Calculated properties

## corundum (Al2O3), defect pair of a N substitutional on O and a C substitutional on Al, charge -1, spin 1/2, about C1 symmetry, nucleus: Al with 6 O at 1.75 to 2.13 Å, 3.12 Å from the atom with the most spin
r²SCAN on HSE06 geometries results
remark: this charge is never the stable one; the sign means little, as η is near 1
²⁷Al quadrupolar coupling constant: -7.77 MHz